Computed values

- FeGdNi<sub>4</sub> (P-6m2): r²SCAN volumetric mass density 9.02 g/cm³, decomposition energy (negative if stable) 41 meV per atom, cohesive energy per atom 4.76 eV per atom, DOS at the Fermi level 0.72 per eV per atom
- Ni<sub>2</sub>Sr (Fd-3m): r²SCAN volumetric mass density 6.85 g/cm³, cohesive energy per atom 3.60 eV per atom, DOS at the Fermi level 0.83 per eV per atom
- Bi<sub>3</sub>Cd<sub>3</sub>La (Cm): r²SCAN volumetric mass density 7.95 g/cm³, decomposition energy (negative if stable) 35 meV per atom, cohesive energy per atom 2.35 eV per atom, DOS at the Fermi level 0.00 per eV per atom
- inverse perovskite Ce<sub>3</sub>InN: GGA-PBE volumetric mass density 7.59 g/cm³, decomposition energy (negative if stable) -86 meV per atom, cohesive energy per atom 4.96 eV per atom, DOS at the Fermi level 1.12 per eV per atom
- CsCaSb (P63/mmc): GGA-PBE volumetric mass density 3.42 g/cm³, decomposition energy (negative if stable) 215 meV per atom, cohesive energy per atom 2.40 eV per atom
- CoPt<sub>2</sub>Se<sub>4</sub> (Fd-3m): r²SCAN volumetric mass density 9.11 g/cm³, decomposition energy (negative if stable) 89 meV per atom, cohesive energy per atom 4.05 eV per atom, DOS at the Fermi level 0.28 per eV per atom
- KAg3ZnS3 (P-6c2): r²SCAN+rVV10 volumetric mass density 4.80 g/cm³, decomposition energy (negative if stable) 88 meV per atom, cohesive energy per atom 3.19 eV per atom
- Mn<sub>3</sub>NRh (P-4m2): GGA-PBE volumetric mass density 8.08 g/cm³, decomposition energy (negative if stable) -23 meV per atom, cohesive energy per atom 4.83 eV per atom, DOS at the Fermi level 0.59 per eV per atom